DFT results

formula, symmetry, system, theory, remark, result
tetragonal Zr-Ni-Cu compound ZrNi2Cu, I4/mmm, -, SevenNet-0 (machine-learned potential), -, bulk modulus K 156 GPa
Ba2SnTeS6, Pmn21, -, HSE06 hybrid DFT, -, theoretical electronic band gap 1.43 eV
trigonal W2VSe4Te2, P3m1, -, rVV10, -, electronic density of states near the Fermi level (within about 0.2 eV) 0.238 states/eV per atom; spin polarization P close to the Fermi level -12.93 %; maximum local spin moment 0.847 μ_B
MgCdMn2Te4, R3m, -, r2SCAN meta-GGA, not the ground state, total magnetic moment per atom 1.25 Bohr magnetons per atom
orthorhombic tungsten arsenide WAs, Pnma, -, DFT (PBEsol), -, reflectivity at 589 nm 49.85 %; real part of the complex refractive index at 589 nm 3.402; real part of the complex refractive index at 193 nm 2.403; optical constant k at λ = 193 nm 2.754
tetragonal Ru-Co-Ir compound RuCoIr6, P4/mmm, -, vdW-DF3-opt2, -, electronic density of states near the Fermi level (within about 0.2 eV) 1.136 states/eV per atom
trigonal cadmium titanium nitride CdTiN2, P3m1, -, HSE06 hybrid DFT, -, average electron effective mass 0.32 m0
orthorhombic strontium silicide Sr2Si3, Cmcm, -2.4% biaxial strain in the (001) plane, r2SCAN meta-GGA, doubtful, electronic density of states near the Fermi level (within about 0.2 eV) 0.482 states/eV per atom